Simulation summary

[rev-vdW-DF2] SiCl4 on the Si-terminated (112) surface of tetragonal MoSi2 bearing 4.0 N(CH3)2 species per nm², in-plane cell area 1.24 nm²: chlorine–silicon bond length in the adsorbate = 2.04 Å